crystal & space group & theory & theoretical band gap [eV] \\
\hline
Fe$_3$NS$_2$ & #44 & r²SCAN & 0.13 \\
CdIn4I6 & P4/mnc & HSEsol & 1.82 \\